First-principles data

Within RPBE//r2SCAN+rVV10, the reaction GeH4(g) → GeH3* + H* (dissociative adsorption) at the two atoms of one dimer (bare Si and bare Si) on Cl-terminated Si(001)-(2×1) except at the reaction site (lateral cell area of 2.36 nm²) (remark: r2SCAN+rVV10 missed its lab check on barriers) is found to have an activation barrier (from the adsorbed state) of 0.28 eV, a transition-state energy (relative to the separated reactants) of 0.20 eV and a reverse barrier of 1.99 eV.
the cleavage of the Ga–P bond by HF in water for the GaCl₂(H₂O)-PH₂ cluster model of GaP (extra explicit H2O: 3, etchant: 1 mol/L, path: alternative to lowest found, mechanism: metal binds incoming group first) was studied in ωB97M-V/C-PCM//B3LYP-D4 (remark: this method missed its lab check; the metal has fewer neighbors than in many solids, so may react far more easily than its film; the metal may hold too few waters; ωB97M-V's barriers on metals are below measured ones), where its Gibbs energy barrier at 25 °C (largest rise from the reactants or any minimum reached first) equals 51.0 kJ/mol.
Within HSE06-D3(BJ)//r2SCAN+rVV10, the etch step (*Ge)(*GeH)(*Si)SiH + HF(g) + H2O(g) → (*Ge)(*GeH)(*Si)SiF + H2(g) + H2O(g) (HF replacing H, with H2O as the proton's relay) on Si₀.₅Ge₀.₅(100)-(2×1), with one H on each dimer atom (initial bond lengths at one Si site: Si–H 1.49 Å, Si–Si 2.36 Å, Si–Ge 2.40 and 2.45 Å, cell area 1.22 nm²) (remark: r2SCAN+rVV10 missed its lab check on barriers; one random arrangement of the alloy) is found to have an activation barrier (from the adsorbed state) of 1.13 eV, a transition-state energy (relative to the separated reactants) of 0.45 eV, a reverse barrier (from the adsorbed products) of 1.68 eV and an overall barrier (largest rise from any state to a later one, desorption included) of 1.13 eV.
Within RPBE//rev-vdW-DF2, *CH₃CHCH → *CH₂CHCH + *H over Cu(111) is found to have an activation barrier from the adsorbed reactant of 1.42 eV.
An interstitial H atom in monoclinic HfO₂ (net spin moment: 1 μB for charge 0, 0 μB for charge -1) was studied in r2SCAN + one-dimensional multiphonon theory with HSE06 coupling (remark: one charge is never the lowest (negative U); the host also self-traps holes; from an extrapolated curve; other routes probably dominate; near or past the s-wave limit, so it only shows fast capture; depends on where the coupling is taken; such values missed their lab check badly, and real capture can be far faster), where its direct multiphonon capture cross-section at 300 K (hole capture at charge -1) equals 4.6e-14 cm².
The reaction O-H* + Ru(tmm)(CO)3 → O-Ru(CO)3(tmm·H)* (Ru(tmm)(CO)3 = tricarbonyl(trimethylenemethane)ruthenium) at a full inhibitor layer of bis(dimethylamino)dimethylsilane (bound by SiMe2(NMe2)2 + H* → SiC4H12N* + C2H7N; 0.7 per nm²) on methyl-terminated amorphous SiO₂ with residual OH (2.8 Si-CH₃ and 1.4 OH per nm²), a model of SiOCH (slab cell with a surface area of 1.45 nm²) was studied in rev-vdW-DF2//r2SCAN+rVV10 (remark: not checked against measurements; one patch of a glass that a learned potential made; the slab may have a lower form), where its transition-state energy (relative to the separated reactants) equals 1.34 eV, its activation barrier (from the adsorbed state) equals 1.87 eV, its shift of the transition-state energy by the inhibitor (inhibited less uninhibited surface, each at its best site) equals 0.87 eV and its reaction energy (from the separated reactants to the adsorbed products) equals 0.49 eV.
Within r2SCAN+rVV10, the reaction O-H* + MoOCl4 → O-MoCl4(OH)* on a-Ta₂O₅ with a surface OH coverage of 4.7 per nm² (slab cell with a surface area of 1.27 nm²) (remark: one patch of a glass that a learned potential made; the slab has a lower form) is found to have a H-O distance at the transition state (a bond that the reaction forms) of 1.14 Å, a Mo-O distance at the transition state (a bond that the reaction forms) of 1.76 Å, a O-H distance at the transition state (a bond that the reaction breaks) of 1.27 Å and a lower bound on the transition state's imaginary frequency of 460 cm-1.
Within rev-vdW-DF2, Al(CH₃)F₂ adsorbed on the Rh (211) facet (remark: this method missed its lab check on binding energies; some starts fell apart, so it may be short-lived) is found to have a harmonic free energy of adsorption at 10 Pa (200 °C) of -0.59 eV, a harmonic free energy of adsorption at 10 Pa (300 °C) of -0.33 eV and a harmonic free energy of adsorption at 10 Pa (400 °C) of -0.08 eV.
Within RPBE//r2SCAN+rVV10, the reaction NH3(g) + CH3* → NH2* + CH4(g) (exchange with a surface group; the molecule's H atom bonds to the surface group's C atom, and the rest of the molecule stays on the surface) at a surface In atom on H/InN(0001), with the reaction site excluded from the H coverage (0.75 ML H coverage, H on an adjacent In, 1.30 nm² surface cell) (remark: not checked against measurements) is found to have an activation barrier (from the adsorbed state) of 1.43 eV, a transition-state energy (relative to the separated reactants) of 0.51 eV and a reverse barrier (from the adsorbed products) of 1.04 eV.
an intermediate in the oxidative addition reaction RhCl₃ + SiH₄ → RhH(SiH₃)Cl₃ in the gas phase (singlet, with both the reactant and the product bonds) was studied in ωB97X-D3(BJ), where its Si-H distance (bond that the reaction breaks) equals 1.58 Å, its Si-H Mayer bond order (bond that the reaction breaks) equals 0.65, its Rh-Si distance (bond that the reaction forms) equals 2.32 Å, its Rh-Si Mayer bond order (bond that the reaction forms) equals 0.62, its Rh-H distance (bond that the reaction forms) equals 1.83 Å and its Rh-H Mayer bond order (bond that the reaction forms) equals 0.28.
gaseous AsH2(NEt2) (name: (diethylamino)arsine) was studied in ωB97X-D3(BJ), where its Hirshfeld charge on the As atom equals 0.15 e, its least positive Hirshfeld charge on one lone H on the central As equals -0.04 e, its most positive Hirshfeld charge on one lone H on the central As equals -0.02 e and its Hirshfeld charge on the diethylamido ligand equals -0.10 e.
Within ωB97X-D3(BJ), gaseous singlet CoH(CH3)Cp(CO) (remark: a species has a lower, rearranged form; a species is a high-lying singlet, not what would really form) is found to have a dipole moment of 1.95 D.